Simulation summary

compound, symmetry, functional, result
intermetallic CaYPd₆Au₄, Immm, r2SCAN, volume 18.8 A^3/atom
ZrHf2CN2, Imm2, HSE06, calculated band gap 0.00 eV